Calculations on randomly placed Si vacancies in cubic NiSi2 (Fm-3m, No. 225) (2.9 per 100 lattice sites, or 4% of the Si sites) with r2SCAN on PBEsol geometries yield an approximate relative contribution of nickel to the PDOS at EF of 68 % and an approximate relative contribution of silicon to the PDOS at EF of 32 %.
Calculations on randomly placed interstitial O atoms in cubic Ir (Fm-3m, No. 225) (2.9 per 100 lattice sites) with r2SCAN on PBEsol geometries yield an approximate relative contribution of iridium to the PDOS at EF of 100 % and an approximate relative contribution of oxygen to the PDOS at EF of 0.0 %.
With r2SCAN on PBEsol geometries, we obtain for randomly placed C atoms on Si sites in CoSi2 (Fm-3m) (12.1 per 100 lattice sites, or 18% of the Si sites) (remark: the lattice partly rebuilt itself on relaxing; not fully relaxed) an approximate relative contribution of cobalt to the PDOS at EF of 80 %, an approximate relative contribution of silicon to the PDOS at EF of 15 % and an approximate relative contribution of carbon to the PDOS at EF of 5 %.
With r2SCAN on PBEsol geometries, we obtain for randomly placed Ta vacancies in hexagonal TaSi2 (P6_222, No. 180) (5.8 per 100 lattice sites, or 17% of the Ta sites) an approximate relative contribution of tantalum to the PDOS at EF of 75 % and an approximate relative contribution of silicon to the PDOS at EF of 25 %.
With r2SCAN on PBEsol geometries, we obtain for amorphous IrAl (a-IrAl) (melt-quenched) (remark: a learned potential made the glass) an approximate fraction of the projected DOS at the Fermi energy on Ir atoms of 94 % and an approximate fraction of the projected DOS at the Fermi energy on Al atoms of 6 %.
Calculations on randomly placed Pt vacancies in cubic PtAl (P2_13, No. 198) (6.2 per 100 lattice sites, or 12% of the Pt sites) with r2SCAN on PBEsol geometries yield an approximate relative contribution of aluminum to the PDOS at EF of 16 % and an approximate relative contribution of platinum to the PDOS at EF of 84 %.
Calculations on randomly placed Mo atoms on Hf sites in HfN (Fm-3m) (2.9 per 100 lattice sites, or 6% of the Hf sites) with r2SCAN on PBEsol geometries yield an approximate relative contribution of hafnium to the PDOS at EF of 73 %, an approximate relative contribution of nitrogen to the PDOS at EF of 17 % and an approximate relative contribution of molybdenum to the PDOS at EF of 10 %.
Calculations on randomly placed Cu vacancies in monoclinic CuAl (C2/m, No. 12) (12.0 per 100 lattice sites, or 24% of the Cu sites) with r2SCAN on PBEsol geometries yield an approximate relative contribution of aluminum to the PDOS at EF of 34 % and an approximate relative contribution of copper to the PDOS at EF of 66 %.
With r2SCAN on PBEsol geometries, we obtain for randomly placed V atoms on Si sites in VSi2 (P6222) (3.2 per 100 lattice sites, or 5% of the Si sites) an approximate relative contribution of vanadium to the PDOS at EF of 94 % and an approximate relative contribution of silicon to the PDOS at EF of 6 %.
Calculations on randomly placed Al vacancies in orthorhombic HfAl (Cmcm, No. 63) (6.2 per 100 lattice sites, or 12% of the Al sites) with r2SCAN on PBEsol geometries yield an approximate relative contribution of hafnium to the PDOS at EF of 93 % and an approximate relative contribution of aluminum to the PDOS at EF of 7 %.
Calculations on antisite disorder in tetragonal Al3Ta (I4/mmm, No. 139) (D022 structure, long-range order parameter 0.75, where 1 is ordered and 0 random) with r2SCAN on PBEsol geometries yield an approximate relative contribution of tantalum to the PDOS at EF of 82 % and an approximate relative contribution of aluminum to the PDOS at EF of 18 %.
With r2SCAN on PBEsol geometries, we obtain for randomly placed interstitial H atoms in cubic Rh (Fm-3m, No. 225) (12.0 per 100 lattice sites) an approximate relative contribution of rhodium to the PDOS at EF of 100 % and an approximate relative contribution of hydrogen to the PDOS at EF of 0.0 %.
Calculations on amorphous Rh80O20 (a-Rh80O20) (melt-quenched) with r2SCAN on PBEsol geometries (remark: a learned potential made the glass) yield an approximate fraction of the projected DOS at the Fermi energy on Rh atoms of 97 % and an approximate fraction of the projected DOS at the Fermi energy on O atoms of 3 %.
Calculations on randomly placed Al atoms on Cu sites in CuAl2 (I4/mcm) (6.2 per 100 lattice sites, or 19% of the Cu sites) with r2SCAN on PBEsol geometries yield an approximate relative contribution of copper to the PDOS at EF of 47 % and an approximate relative contribution of aluminum to the PDOS at EF of 53 %.
With r2SCAN on PBEsol geometries, we obtain for randomly placed interstitial H atoms in cubic NiAl (Pm-3m, No. 221) (6.1 per 100 lattice sites) an approximate relative contribution of nickel to the PDOS at EF of 91 %, an approximate relative contribution of aluminum to the PDOS at EF of 9 % and an approximate relative contribution of hydrogen to the PDOS at EF of 0.0 %.
With r2SCAN on PBEsol geometries, we obtain for randomly placed P atoms on Ta sites in cubic Ta (Im-3m, No. 229) (3.0 per 100 lattice sites) an approximate relative contribution of tantalum to the PDOS at EF of 100 % and an approximate relative contribution of phosphorus to the PDOS at EF of 0.0 %.